Calculated properties

mBJ run on Al3La3N2O6 (Cm, No. 8), uniaxial strain ∥ [010]: -3% finished: computed Eg (direct) = 3.545 eV